DFT results

formula; symmetry; system; theory; mean U by linear response [eV]; mean V to the ligands by linear response [eV]; d share of the valence-band top by PBEsol+U+V [%]
Rb2NiFeCl6; P4/mmm, #123; element: Ni; PBEsol+U+V; 6.86; 0.41; 1
RaBaFe4O8; P312, #149; element: Fe; PBEsol+U+V; 6.35; 1.55; 13
LaCoO3; R-3c, #167; element: Co; PBEsol+U+V; 8.18; 1.01; 3
FeTaO4; I4_1md, #109; element: Fe; PBEsol+U+V; 6.31; 1.18; 9